We ran SCAN on Mg2HfGeO6 (No. 146) (R3 atomic arrangement with 23% mixed pairs) (remark: doubtful: it includes the strain energy of another functional's geometry) and found that its E_rel (reference: R3 ordering, 46% unlike pairs) is 67.95 meV atom⁻¹.